1. Hf2S3 (space group R-3), neutral H interstitial, 30-atom cell, S-rich: r²SCAN energy of formation 0.51 eV
2. Zn6Cd2S5Se3 (space group P3m1): r²SCAN calculated largest E_g near the Fermi energy 1.350 eV, calculated energy gap between occupied and unoccupied states 1.350 eV